{"formula": "Cs₂Li₄AsSb", "sg": "No. 25", "case": "Zn on the Li site (ZnLi) (next to 1 As, 3 Li and 2 Sb), 1 of 16 replaced", "xc": "DFT (r2SCAN)", "unit cell dimension a [Å]": 4.632, "b [Å]": 7.311, "unit-cell edge length c [Å]": 6.980, "mean distance between the dopant and its 6 nearest neighbours [Å]": 2.807, "volume change per atom [%]": 0.097}
{"formula": "Ta₂WMoN₄", "sg": "No. 10", "case": "Bi on the Ta site (BiTa) (site 2 of 2), 1 of 8 replaced", "xc": "DFT (r2SCAN)", "unit cell dimension a [Å]": 5.001, "b [Å]": 2.949, "unit-cell edge length c [Å]": 5.826, "mean distance between the dopant and its 6 nearest neighbours [Å]": 2.419, "volume change per atom [%]": 3.564}
{"formula": "LaNi₂SbN", "sg": "No. 63", "xc": "DFT (r2SCAN)", "unit cell dimension a [Å]": 3.798, "b [Å]": 12.15, "unit-cell edge length c [Å]": 7.063, "volumetric mass density [g/cm3]": 7.992, "mean nearest-neighbour (NN) spacing [Å]": 2.168, "closest atom–atom distance [Å]": 1.886}
{"formula": "MoCo₅", "sg": "No. 189", "case": "Ir on the Co site (IrCo) (next to 9 Co and 3 Mo), 1 of 30 replaced", "xc": "DFT (r2SCAN)", "remark": "doubtful", "unit cell dimension a [Å]": 4.397, "unit-cell edge length c [Å]": 4.112, "mean distance between the dopant and its 12 nearest neighbours [Å]": 2.563, "volume change per atom [%]": 1.372}
{"formula": "Ca₆IrAg₅", "sg": "No. 12", "case": "Pt on the Ag site (PtAg) (next to 8 Ca), 1 of 15 replaced", "xc": "DFT (r2SCAN)", "unit cell dimension a [Å]": 5.100, "b [Å]": 15.31, "unit-cell edge length c [Å]": 7.282, "mean distance between the dopant and its 8 nearest neighbours [Å]": 3.041, "volume change per atom [%]": -0.992}
{"formula": "Hf3Te", "sg": "P1", "case": "S substituting for Te, 1 in 8", "xc": "DFT (r2SCAN)", "unit cell dimension a [Å]": 5.534, "b [Å]": 8.368, "unit-cell edge length c [Å]": 8.386, "mean distance between the dopant and its 9 nearest neighbours [Å]": 2.776, "volume change per atom [%]": -1.739}
{"formula": "molybdenum mononitride (MoN)", "sg": "No. 194", "case": "F on the N site (FN), 1 of 16 replaced", "xc": "DFT (r2SCAN)", "unit cell dimension a [Å]": 2.870, "unit-cell edge length c [Å]": 11.48, "mean distance between the dopant and its 6 nearest neighbours [Å]": 2.376, "volume change per atom [%]": 2.023}
{"formula": "mercuric oxide (HgO)", "sg": "No. 154", "case": "Ni on the Hg site (NiHg), 1 of 12 replaced", "xc": "r²SCAN+rVV10", "unit cell dimension a [Å]": 3.478, "unit-cell edge length c [Å]": 8.637, "mean distance between the dopant and its 2 nearest neighbours [Å]": 1.944, "volume change per atom [%]": -4.182}
{"formula": "La8Ge3AsTe4", "sg": "R-3m", "xc": "DFT (r2SCAN)", "unit cell dimension a [Å]": 8.982, "unit-cell edge length c [Å]": 22.48}
{"formula": "Mn5Si3-type Zr₅Si₃", "sg": "No. 193", "case": "Ca on the Zr site (CaZr) (8-fold site), with 5% calcium", "xc": "DFT (r2SCAN)", "unit cell dimension a [Å]": 8.012, "unit-cell edge length c [Å]": 5.607, "mean distance between the dopant and its 8 nearest neighbours [Å]": 2.883, "volume change per atom [%]": 1.055}
{"formula": "Li₃IrO₄", "sg": "No. 2", "xc": "DFT (r2SCAN)", "unit cell dimension a [Å]": 3.057, "b [Å]": 4.987, "unit-cell edge length c [Å]": 5.055}
{"formula": "cotunnite hafnium oxide", "case": "Li on the Hf site (LiHf), 1 of 8 replaced", "xc": "DFT (PBEsol)", "unit cell dimension a [Å]": 5.538, "b [Å]": 3.264, "unit-cell edge length c [Å]": 6.472, "mean distance between the dopant and its 9 nearest neighbours [Å]": 2.348, "volume change per atom [%]": -0.421}
{"formula": "Ba2ZnNAs", "sg": "P21/m", "xc": "DFT (r2SCAN)", "unit cell dimension a [Å]": 7.156, "b [Å]": 4.189, "unit-cell edge length c [Å]": 9.194}
{"formula": "Al8C3N4", "sg": "R-3m", "case": "Ag substituting for Al (next to 3 C), 1 in 24", "xc": "DFT (r2SCAN)", "unit cell dimension a [Å]": 3.204, "unit-cell edge length c [Å]": 56.48, "mean distance between the dopant and its 3 nearest neighbours [Å]": 2.068, "volume change per atom [%]": 1.411}
{"formula": "B2 NiMn", "sg": "Pm-3m", "case": "Co substituting for Mn, 1 in 16", "xc": "DFT (r2SCAN)", "unit cell dimension a [Å]": 2.911, "mean distance between the dopant and its 8 nearest neighbours [Å]": 2.516, "volume change per atom [%]": -0.876}
{"formula": "WAl", "case": "(001)-oriented slab, thickness t ≈ 11 Å", "xc": "DFT (PBEsol)", "unit cell dimension a [Å]": 4.390, "mean nearest-neighbour (NN) spacing [Å]": 2.656, "thickness t measured between outermost atomic centres [Å]": 9.437}
{"formula": "Y4ZrN5", "sg": "I4/m", "xc": "DFT (r2SCAN)", "unit cell dimension a [Å]": 7.619, "unit-cell edge length c [Å]": 4.822}
{"formula": "Pt₄CuSn", "sg": "No. 12", "xc": "DFT (r2SCAN)", "unit cell dimension a [Å]": 4.507, "b [Å]": 9.526, "unit-cell edge length c [Å]": 4.468, "volumetric mass density [g/cm3]": 17.10, "mean nearest-neighbour (NN) spacing [Å]": 2.699, "interaxial angle β in the conventional cell [degrees]": 102.9}
{"formula": "LaY2In3Te6", "sg": "C2/m", "xc": "DFT (r2SCAN)", "unit cell dimension a [Å]": 7.778, "b [Å]": 13.46, "unit-cell edge length c [Å]": 8.487}
{"formula": "Ag₆GeSO₈", "sg": "No. 141", "case": "Cd on the Ag site (CdAg) (4-fold site), 1 of 12 replaced", "xc": "DFT (r2SCAN)", "unit cell dimension a [Å]": 6.963, "unit-cell edge length c [Å]": 18.49, "mean distance between the dopant and its 4 nearest neighbours [Å]": 2.378, "volume change per atom [%]": 0.526}
{"formula": "bromide of Millon's base (Hg₂NBr)", "case": "Te on the Br site (TeBr) (6-fold site), 1 of 8 replaced", "xc": "DFT (r2SCAN)", "remark": "doubtful: the k-mesh, or the interpolation on it, may be too coarse", "unit cell dimension a [Å]": 6.677, "unit-cell edge length c [Å]": 11.32, "mean distance between the dopant and its 6 nearest neighbours [Å]": 3.338, "volume change per atom [%]": 0.288}
{"formula": "Ca2Ir4NiP3", "sg": "P-4m2", "case": "Cu substituting for Ir (site 3 of 3), 1 in 12", "xc": "DFT (r2SCAN)", "unit cell dimension a [Å]": 4.025, "unit-cell edge length c [Å]": 9.739, "mean distance between the dopant and its 5 nearest neighbours [Å]": 2.332, "volume change per atom [%]": -0.923}
{"formula": "Ba₂SrAg₆", "sg": "No. 191", "xc": "DFT (r2SCAN)", "unit cell dimension a [Å]": 8.372, "unit-cell edge length c [Å]": 4.253}
{"formula": "TiMoSe₂Te₂", "sg": "No. 156", "case": "Bi on the Se site (BiSe) (next to 3 Ti), 1 of 8 replaced", "xc": "r²SCAN+rVV10", "unit cell dimension a [Å]": 3.506, "unit-cell edge length c [Å]": 13.76, "mean distance between the dopant and its 3 nearest neighbours [Å]": 2.899, "volume change per atom [%]": 1.349}
{"formula": "MgCd6ZnSe8", "sg": "I-4m2", "xc": "DFT (r2SCAN)", "unit cell dimension a [Å]": 8.556, "unit-cell edge length c [Å]": 12.10}
{"formula": "Nb₃WMo₄", "sg": "No. 123", "case": "Ta on the Mo site (TaMo) (8-fold site), with 12.5% tantalum", "xc": "DFT (r2SCAN)", "unit cell dimension a [Å]": 3.207, "unit-cell edge length c [Å]": 12.90, "mean distance between the dopant and its 8 nearest neighbours [Å]": 2.811, "volume change per atom [%]": 0.838}
{"formula": "Ga₁₃Si₂Al₅B₅As₂₅", "sg": "No. 8", "case": "intermediate pair configuration", "xc": "DFT (PBEsol)", "unit cell dimension a [Å]": 12.76, "b [Å]": 19.39, "unit-cell edge length c [Å]": 9.496, "minimum distance between the two silicon atoms [Å]": 5.278}
{"formula": "YPSe4", "case": "sheet", "xc": "DFT (r2SCAN)", "unit cell dimension a [Å]": 6.685, "b [Å]": 6.913, "thickness t measured between outermost atomic centres [Å]": 5.503}
{"formula": "LaNiCu₂", "sg": "No. 194", "case": "Y on the La site (YLa), with 12.5% yttrium", "xc": "DFT (r2SCAN)", "unit cell dimension a [Å]": 4.138, "unit-cell edge length c [Å]": 9.603, "mean distance between the dopant and its 14 nearest neighbours [Å]": 3.134, "volume change per atom [%]": -1.121}
{"formula": "Nb₂AuC", "sg": "No. 166", "xc": "DFT (r2SCAN)", "unit cell dimension a [Å]": 3.165, "unit-cell edge length c [Å]": 20.79}
{"formula": "Ti₄AuAsN₂", "sg": "No. 187", "case": "P on the As site (PAs), 1 of 4 replaced", "xc": "DFT (r2SCAN)", "unit cell dimension a [Å]": 3.098, "unit-cell edge length c [Å]": 12.51, "mean distance between the dopant and its 6 nearest neighbours [Å]": 2.528, "volume change per atom [%]": -0.686}
{"formula": "Cu₄Sn₃Bi", "sg": "No. 25", "xc": "DFT (r2SCAN)", "unit cell dimension a [Å]": 4.209, "b [Å]": 5.067, "unit-cell edge length c [Å]": 7.259, "volumetric mass density [g/cm3]": 8.788, "mean nearest-neighbour (NN) spacing [Å]": 2.613, "average nearest-neighbor distance around Sn (CN = 6) [Å]": 2.724}